Calculations on a neutral zirconium vacancy in cubic ZrN (32-atom simulation cell, Zr-rich chemical potentials) with GGA-PBE yield an E_f of 2.99 eV. With GGA-PBE, we obtain for WMo3Co4 [P-6m2] a unit cell dimension a of 2.701 Å and a cell parameter along the c axis of 16.87 Å. With HSE06@PBE, we obtain for a (0 1 0)-oriented GaAlN2 surface [Cm, no. 8] (7.9 Å thick layer) a valence band maximum below the vacuum level of 6.62 eV. With GGA-PBEsol, we obtain for S substituting for N in willemite-II Si3N4 [I-43d] (1 in 16) a unit cell dimension a of 6.553 Å, an average nearest-neighbor distance at the 3-coordinate dopant site of 2.125 Å and a lattice volume change on a per-atom basis of 4.503 %. Calculations on MgCd4ZnSe6 [Pm, no. 6] with DFT-LDA yield a reciprocal of the direction-averaged inverse hole effective mass of 0.206 m_0. With GGA-PBE, we obtain for a (1 1 1)-oriented antifluorite Mg2Sn surface (7.9 Å thick layer) a valence band maximum below the vacuum level of 3.53 eV. Calculations on MgCdZn2O4 [Amm2, no. 38] with CHGNet 0.3.0+D3(BJ) (machine-learned potential) yield a V/N of 13.7 Å³ per atom. Calculations on a (0 1 0)-oriented HfZrTiN3 surface [Imm2, no. 44] (6.7 Å thick layer) with GGA-PBEsol yield a specific surface energy of 1.57 J/m^2. With rev-vdW-DF2, we obtain for a sheet of VCrO2Cl2 [Pmm2, no. 25] (layer count 3) an average distance from each atom to its closest neighbor of 2.089 Å, a thickness d from the bottommost to the topmost atom of 20.69 Å and a mean spacing of neighbouring layers of 7.782 Å. With DFT-LDA, we obtain for a (10-10)-oriented 2H-AlN surface (5.4 Å thick layer) an average distance from each atom to its closest neighbor of 1.785 Å, a separation of the film's two opposite outermost atomic planes of 3.469 Å and a shortest interatomic distance of 1.763 Å. With GGA-PBE, we obtain for K2AgSbCl6 [Fm-3m] an orientationally averaged electronic relative permittivity εr,∞ of 4.250, an orientationally averaged refractive index in the long-wavelength limit of 2.062 and a refractive index difference ne − no of 0.000. With PBEsol+D3(BJ), we obtain for a (11-20)-oriented Sr2NI surface [R-3m, no. 166] (5.9 Å thick layer) a valence band maximum below the vacuum level of 2.30 eV. Calculations on a (11-20) film of Ti (about 7 Å thick, with Ta for the outermost Ti) with GGA-PBEsol yield a work function Φ of 3.88 eV. With RPBE+D3, we obtain for In2SbAs [P-4m2, no. 115] a highest Γ-point phonon frequency of the simulation cell of 190.1 cm-1 and a formation energy referenced to the F-43m phases of InAs and InSb of 19.84 meV/atom. With GGA-PBE, we obtain for CoCu [C2/m] a V/N of 11.5 Å³ per atom. Calculations on BiSbSe2I2 [Pmc2_1, no. 26] with PET-OMAD-S+D3(BJ) (machine-learned potential) yield an enthalpy of formation of -0.55 eV per atom. Calculations on hafnium-site niobium in HfTiN2 [P4/mmm, no. 123] (1/8 substitution) with MACE-MPA-0 (machine-learned potential) yield a substitution energy of 1.48 eV. Calculations on Ti4PdPt3Si4 [P-43m] with rVV10 yield a reciprocal of the direction-averaged inverse hole effective mass of 0.798 m_0. With GGA-PBE, we obtain for a (10-10)-oriented In3AlGa2P3As3 surface [P31m, no. 157] (12.3 Å thick layer) a valence band maximum below the vacuum level of 4.95 eV. With GGA-PBEsol, we obtain for a (0 0 1)-oriented RuCoAl surface [Cmcm, no. 63] (6.4 Å thick layer) a magnetic moment per atom of 0.71 μB per atom. Calculations on a sheet of BiSbSe2Te [R3m, no. 160] (layer count 2) with HSE06 hybrid DFT (remark: doubtful) yield an electron affinity χ of 5.18 eV. With PBE+D3(BJ), we obtain for a sheet of HgSiCSe [R3m, no. 160] (layer count 3) a cleavage energy of 0.45 J/m^2. With HSE06@PBE, we obtain for the (1 0 0) facet of stishovite (SiO2) [P4_2/mnm, no. 136] (10.5 Å thick layer) an electron affinity χ of 3.21 eV. Measurements on SiO2 (amorphous) find an electron affinity of 0.9 eV (300 K, approximate). With HSE06 hybrid DFT, we obtain for a (10-10) film of Sr (t ≈ 11 Å, outermost Sr atoms replaced with Pb) a calculated band gap of 0.00 eV.